Computed values

AgPt (space group P4/mmm) by PBEsol → out-of-plane (c-axis) ρλ product 15.07 10⁻¹⁶ Ω m²
IrPtCoAl3 (space group P4mm), (110) surface, 6.1 Å film by PBE → N(E) within ~0.2 eV of EF 0.735 states/eV per atom
YbTe (space group Fm-3m) by HSE03 (remark: 4f levels left out) → computed lowest direct bandgap 2.994 eV
Ag3Cu5O4 (space group Cm, no. 8) by HSE06 → computed largest eigenvalue gap in the neighborhood of the Fermi level 1.424 eV, computed HOMO-LUMO gap 1.424 eV